Calculated properties

When ordered Cd0.6Hg0.4Se0.4Te0.6 (Cm) (+1.6% equibiaxial strain in (001), other strain components zero) is calculated with Stillinger-Weber (force field), the energy relative to the unstrained cell is 5.316 meV/atom and the mean in-plane stress, positive in tension is 1.647 GPa.
When Fe5RuPd4 (Cmmm) (-3% biaxial strain in the (100) plane) is calculated with DFT (PBEsol) (remark: doubtful), the energy relative to the unstrained cell is 21.53 meV/atom.
We ran PET-OMAD-S (machine-learned potential) on MgGeO3 (Pbca) (biaxially strained by -0.75% in the (001) plane) and found that its energy relative to the unstrained cell is 0.824 meV/atom and its mean in-plane stress, positive in tension is -1.528 GPa.
When Cd2ZnSSe2 (Cmc21) (+1.2% axial strain in the [100] direction) is calculated with Stillinger-Weber (force field), the energy relative to the unstrained cell is 0.920 meV/atom and the uniaxial stress, positive in tension is 0.943 GPa.